Task: estimate the r²SCAN result for Zr$_2$RhIrAs$_2$ in Pm, #6.
Answer: elastic constant (C44) 60.6 GPa, elastic constant (C55) 60.7 GPa, elastic constant (C66) 68.1 GPa, elastic constant (C15) -10.3 GPa, elastic constant (C25) 10.3 GPa and elastic constant (C35) 0.0 GPa

Q: What does r²SCAN give for Ag$_3$HfF$_8$ in Pm$\bar{3}$m, #221?
A: The sizes of spin moments (with spin-orbit coupling, Ag) is 0.23 μB and the net spin moment (with spin-orbit coupling) is 0.91 μB per formula unit.

Task: estimate the r²SCAN result for TiMnCo$_2$Pt$_2$Al$_2$ in P$\bar{4}$m2, #115.
Answer: mean Bader basin volume (Ti) 8.9 Å³, mean Bader basin volume (Mn) 10.4 Å³, mean Bader basin volume (Co) 14.3 Å³, mean Bader basin volume (Pt) 24.8 Å³ and mean Bader basin volume (Al) 5.9 Å³

Q: What does r²SCAN give for thortveitite-type Sc$_2$Ge$_2$O$_7$?
A: The hole mass (at 2° from a) is 4.1 m_e, the hole mass (at 2° from the normal to the ab plane) is 8.7 m_e and the hole mass (along b) is 10 m_e.

Q: What does r²SCAN give for LaRhAs$_2$ in R$\bar{3}$m, #166?
A: The states at the Fermi level is 0.046 per eV per atom.

Q: What does r2SCAN+rVV10 give for Pb$_6$LaO$_7$Cl in C2/m, #12?
A: The hole mass (along b) is 1.4 m_e, the hole mass (at 8° from a) is 6.0 m_e and the hole mass (at 8° from the normal to the ab plane) is 11 m_e.

Q: What does r²SCAN give for Ta$_2$O$_3$(SeO$_3$)$_2$ in P2$_1$/c, #14?
A: The shear modulus is 36.6 GPa, the Young's modulus is 92.4 GPa, the Poisson ratio is 0.26, the density is 5.85 g/cm³, the hydrostatic bulk modulus is 65.0 GPa and the universal anisotropy index is 0.44.

Task: estimate the r²SCAN result for V$_2$RuIr in Cmcm, #63.
Answer: plasma frequency 3.40 eV, rms Fermi velocity 3.55 ×10⁵ m/s, resistivity times mean free path 18.1 ×10⁻¹⁶ Ω m², lowest plasma frequency 2.76 eV, highest plasma frequency 4.20 eV and resistivity times mean free path along best axis 13.1 ×10⁻¹⁶ Ω m²

Task: estimate the r2SCAN+rVV10 result for (NH$_4$)$_2$Mg(SO$_4$)$_2$·6H$_2$O in P2$_1$/c, #14.
Answer: mean Bader basin volume (N) 16.3 Å³, mean Bader basin volume (H) 2.0 Å³, mean Bader basin volume (Mg) 4.6 Å³, mean Bader basin volume (S) 3.6 Å³ and mean Bader basin volume (O) 17.5 Å³

Q: What does r2SCAN+rVV10 give for elpasolite Cs$_2$LiYCl$_6$?
A: The electrons per atom (filled shells, Cs 5p) is 6.0, the band centre from the valence band top (filled shells, Cs 5p) is -5.73 eV, the electrons per atom (filled shells, Y 4d) is 1.7, the electrons per atom (filled shells, Cl 3p) is 5.6 and the band centre from the valence band top (filled shells, Cl 3p) is -1.09 eV.

Q: What does r²SCAN give for BaNiGa$_2$ in R$\bar{3}$m, #166?
A: The nearest neighbours (Ni–Ga) is 2.46 Å and the nearest neighbours (Ba–Ga) is 3.45 Å.

Q: What does r²SCAN give for La$_3$Ga$_4$Sn$_2$ in C2/m, #12?
A: The nearest neighbours (Ga–Ga) is 2.50 Å, the nearest neighbours (Ga–Sn) is 2.68 Å and the nearest neighbours (La–Ga) is 3.11 Å.